DFT results

Compound; Space group; Case; Method; IP [eV]
ordered Hf0.25Zr0.75S2; R-3m; 2D sheet, 2-layer slab; LDA; 6.32
K2Mg2O7Si2 (10-10); P-31m; film thickness 8.8 Å; PBEsol; 4.21